[HSE06 on r2SCAN geometries] amorphous In-Ga-Zn oxide (In:Ga:Zn = 1:2:1), In atom (bonded to 5 O and 1 H; to 6 O without the defect; 1.92 Å from the defect) at interstitial H (charge -1; as H on metal; nearest metals Zn at 1.6 Å, In at 1.9 Å, Ga at 2.8 Å, In at 2.9 Å and In at 2.9 Å) (remark: such values missed their lab check, which had only other elements; a learned potential made the glass; usually not the lowest form at this charge): quadrupole coupling C_Q of ¹¹⁵In = 115 MHz
[r2SCAN on HSE06 geometries] HfO4Zr (Pc), Al_Zr defect, polar orthorhombic phase, Hf and Zr in alternate (001) planes, charge 0, spin 1/2, about C1 symmetry, nucleus: Zr with 7 O at 2.03 to 2.31 Å, 4.79 Å from the atom with the most spin (remark: a lower, rearranged state exists): quadrupole coupling eQVzz/h of ⁹¹Zr = 23.2 MHz, net spin on the atom (in its Voronoi cell) = 0.000 electrons
[rev-vdW-DF2] surface reaction CH2CHCCH_ads → CH2CHCC_ads + H_ads on single-crystal Ru(10-15): C-H distance in the transition state (breaking bond) = 1.53 Å, magnitude of the transition state's imaginary frequency (rigid slab) = 770 cm-1, net Bader charge on the adsorbate in the transition state = -0.83 e, zero-point correction to the forward barrier = -0.10 eV
[HSE06 + Boltzmann transport with a constant relaxation time] Al2La5Ru3 (I2_13), r2SCAN lattice parameters and atomic positions (remark: the same calculation in r2SCAN missed its lab check on Hall coefficients for a constant mean free path): ordinary weak-field Hall coefficient at 295 K (negative if electron-like) = 3.47 ×10⁻¹⁰ m³/C
[transition-state theory on optB88-vdW//r2SCAN+rVV10] clean (111) facet of Cu, reaction Hf(NMe2)4 → C8H23HfN4* + H* (by C-H scission; Hf(NMe2)4 = tetrakis(dimethylamido)hafnium) at a full inhibitor layer of iodoethane (bound by EtI → C2H5* + I*; 2.7 per nm²), in-plane cell area 1.48 nm², pressure of the gas 10 Pa (remark: not checked against measurements; a product has no bond to the surface, and might desorb; the inhibitors move aside, over an unknown barrier; with estimated vibrations): log10 of the reverse rate constant in s⁻¹ (250 °C) = 11.7
[r2SCAN+rVV10] HCOOH adsorbate on a dried a-SiO2 slab with strained, exposed Si and 1.4 free OH groups/nm², non-dissociative adsorption, θ = 0.69 nm⁻² (remark: one small patch, and a learned potential made the glass; the surface is metastable, as it has a lower form; at best metastable, as a reacted form is lower in r2SCAN+rVV10): net Bader charge on the adsorbate = 0.04 e, vacuum level shift on adsorption = -1.11 eV
[r²SCAN] interstitial oxygen near the interface of SiO2 on Si3N4, 1.9 Å into the amorphous SiO2 from interface 1, bonded to 2 Si at charge +2, bonded to 2 Si at charge -2, Fermi level at the VBM of amorphous Si3N4, against O2 molecules (remark: one site in one model; not checked against measurements): formation energy (charge -1) = 1.74 eV
[LAK + Boltzmann transport with a constant mean free path] AuBi2La (P4/nmm), r2SCAN lattice parameters and atomic positions (remark: the same calculation in r2SCAN missed its lab check; without dispersion, so weakly bound layers or chains may lie too far apart; may not be converged; so anisotropic that a polycrystal's value can lie far from the mean): apparent carrier density from the size of the mean Hall coefficient at 295 K = 5.65 ×10²² cm⁻³, Hall mobility at 295 K per nm of mean free path = 0.504 cm²/(V s)
[optB86b-vdW] untwisted (0°) bilayer InSe under in-plane interlayer translation from AbbA BccB to AbbA CaaC, at 4 GPa vertical pressure, sites listed from the bottom up, capitals for anions (remark: not checked against measurements; sensitive to the choice of valence shells): energy of a shear domain wall (Frenkel-Kontorova model) = 1.129 eV/nm, energy of a tensile domain wall (Frenkel-Kontorova model) = 1.872 eV/nm, width of a tensile domain wall (Frenkel-Kontorova model) = 3.04 nm
[r2SCAN+rVV10] Sc-doped wurtzite AlN with Sc on 45.8% of cation sites, zero external stress, single Al26Sc22N48 SQS cell, lowest-lying free (unconstrained) switching path found, 48-f.u. cell (remark: not checked against measurements; the saddle is unconfirmed): switching barrier = 21.0 meV per formula unit
[r2SCAN+rVV10] bare Co(0001), etch step ClF3(g) → Cl (on 3 Co) + 3 F (each on 3 Co) (ClF3 breaking its Cl-F bond), 0.84 nm² cell (remark: not checked against measurements; no saddle was found): activation barrier (from the start of the path) = 0.00 eV
[r2SCAN with a full core hole] a-InGaZnO4 (low density, 5.24 g/cc), O atom (neighbours Ga at 1.92 Å (which has 4 O), Ga at 1.94 Å (4 O), Zn at 2.00 Å (3 O), Zn at 2.34 Å (4 O); 2.68 Å from the defect) at an O vacancy (charge 0; the missing O was bonded to 2 In and 2 Zn; nearest metals In at 1.7 Å, Zn at 1.9 Å, In at 2.1 Å, Zn at 2.1 Å and Ga at 3.4 Å), spectral broadening 1 eV, measured ZnO peak used as the energy calibration standard (remark: not checked against measurements; a learned potential made the glass): peak cross-section of the O K-edge absorption (1st of 3 peaks) = 1.44 Mb, peak cross-section of the O K-edge absorption (2nd of 3 peaks) = 0.64 Mb, peak cross-section of the O K-edge absorption (3rd of 3 peaks) = 0.57 Mb
[r2SCAN ΔSCF] a-InGaZnO (In:Ga:Zn = 1:1:2), Ga atom (with a share of the trapped electrons; neighbours O at 1.83, 1.92 and 1.92 Å; nearest metal Zn at 2.57 Å; 4.31 Å from the defect) at interstitial H (charge -1; as a hydroxyl; nearest metals Zn at 2.4 Å, Zn at 2.5 Å, In at 2.7 Å, Zn at 2.8 Å and Zn at 3.3 Å) (remark: not checked against measurements; a learned potential made the glass; metals trap two of the electrons, and in HSE06 such forms are almost never as stable as charge +1; includes a lasting rearrangement of the glass; without the cell's charged background, about 0.2 eV higher per unit of positive charge): core-level Ga 2p binding-energy shift (relative to its element's mean in the defect-free film) = -0.51 eV
[HSE06 + Boltzmann transport with a constant relaxation time] BaPdAs (P-6m2), r2SCAN structure (remark: the same calculation in r2SCAN missed its lab check on Hall coefficients for a constant mean free path; without dispersion, so weakly bound layers or chains may lie too far apart; so anisotropic that a polycrystal's value can lie far from the mean): ordinary weak-field Hall coefficient at 295 K (negative if electron-like) (field along a) = 3.68 ×10⁻¹⁰ m³/C, ordinary weak-field Hall coefficient at 295 K (negative if electron-like) (field along c) = 4.94 ×10⁻¹⁰ m³/C, ordinary weak-field Hall coefficient at 295 K (negative if electron-like) (averaged over directions) = 4.10 ×10⁻¹⁰ m³/C
[optB88-vdW//rev-vdW-DF2] Al3Ta (1 0 1) surface (I4/mmm), outer planes as cut: Al/Al/Ta/Al at depths of 0.0/0.9/1.8/2.6 Å, axes: 3.8 × 3.8 × 8.6 Å (remark: not checked against measurements): work function = 4.00 eV; vs lab value: Al3Ta (phase not stated): work function = 3 eV (1500 K, approximate)
[PBEsol ΔSCF on r2SCAN+rVV10 geometries] bare α-Al2O3(0001), surface Al atom (bonded to 6 O; 0.6 Å below the adsorbate-free surface's top heavy atom) beside intact adsorbed AlEt3, coverage 0.73 per nm² (remark: its lab check passed, but had no case like this; its calibration, in a metal, may not carry over; at best metastable, as a reacted form is lower): core-level Al 2p3/2 binding energy (from the vacuum level of the adsorbate-free surface, calibrated to one measured line) = 78.50 eV
[RPBE ΔSCF on r2SCAN+rVV10 geometries] bare W(110), In atom (in CH3In; bonded to C, and to 4 W of the surface) of reacted InMe3 (split into CH3In (on W) and 2 × CH3 (on W)), coverage 0.88 per nm² (remark: its lab check passed, but had no case like this; its calibration, in a metal, may not carry over; other products may be lower): core-level In 3d5/2 binding energy (from the Fermi level, calibrated to one measured line) = 443.51 eV
[r²SCAN] Cu segregant at the Al-terminated Mo(110)/α-Al2O3(0001) coincidence interface, energetically preferred site, 0.77 nm² of interface per solute atom, 11:4 surface cells matched at 7.1°, mismatch strain of 2.4% and -3.9% taken up by Al2O3 (remark: an idealized interface, with no sites tried inside the Al2O3): shortest Cu-O distance from the solute = 1.98 Å, shortest Cu-Mo distance from the solute = 2.41 Å, shortest Cu-Al distance from the solute = 2.42 Å, Bader charge of the Cu solute = -0.45 e, Voronoi volume of the Cu solute = 13.9 Å³
[ωB97M-V//ωB97X-D3(BJ)] the gas-phase ion-pair formation e⁻ + Co(C2H4)2 → Co(C2H4)⁻ + C2H4⁺ + e⁻ (remark: not checked against measurements; unsure, as CCSD(T) disagrees; spin-contaminated; a ground state's spin is unsure): thermochemical threshold energy at 0 K = 11.51 eV
[RPBE] single molybdenum adatom on molybdenum (110) with silicon on a quarter of the top-layer lattice sites (remark: not checked against measurements; the added element's arrangement is assumed): hopping diffusion barrier in the easiest direction = 0.813 eV, barrier for exchange with a surface atom = 0.758 eV
[CCSD(T)//ωB97X-D3(BJ)] gas-phase dissociative ionization e⁻ + AlMe2(NMe3) → AlMe2⁺ + NMe3 + 2 e⁻ (remark: not checked against measurements): thermochemical threshold energy at 0 K = 7.26 eV
[transition-state theory on HSE06//r2SCAN+rVV10 with r2SCAN+rVV10's prefactor] isolated Cu adatom on a 1T-PtSe2 monolayer (remark: the same calculation in r2SCAN+rVV10 missed its lab check on barriers; may depend on the cell and k-mesh): rate per path of hopping in the easiest direction (25 °C) = 8.8e+09 s⁻¹, rate per path of hopping in the easiest direction (100 °C) = 2.6e+10 s⁻¹, rate per path of hopping in the easiest direction (250 °C) = 8.8e+10 s⁻¹
[LAK on r2SCAN geometries] Cd-substituted GaN (P63mc, Ga-site dopant fraction 6.25%, dopant concentration 2.7×10²¹ cm⁻³), neutral dopants in a periodic supercell, undoped r2SCAN lattice parameters, without SOC (remark: not checked against measurements; its carriers are neither clearly free nor bound; the valence band edge is ill-defined): shift on doping of the lowest level into which the valence band edge splits (minority spin) = -0.171 eV, spectral weight of the lowest level into which the valence band edge splits (minority spin) = 56 %, shift on doping of the second-lowest level into which the valence band edge splits (minority spin) = 0.643 eV, spectral weight of the second-lowest level into which the valence band edge splits (minority spin) = 37 %
[r2SCAN+rVV10] an O vacancy near the interface of amorphous Al2O3 on amorphous In3GaZn2O8, 1.3 Å into the amorphous In3GaZn2O8 from interface 1, total charge 0, reaction: the O vacancy + H2 → 2 H on its cations (remark: one path at one site in one model; not checked against measurements): forward barrier = 0.63 eV, reverse barrier = 1.31 eV, reaction energy (final less initial state) = -0.68 eV